## a-In2O3, In atom (bonded to 5 O; to 6 O without the defect; 2.34 Å from the defect) at an O vacancy (charge +2; the missing O was bonded to 4 In; nearest metals In at 2.3 Å, In at 2.5 Å, In at 2.5 Å, In at 2.7 Å and In at 3.7 Å)
LAK on r2SCAN geometries results
remark: such values missed their lab check, which had only other elements; a learned potential made the glass
quadrupole coupling C_Q of ¹¹⁵In: -148 MHz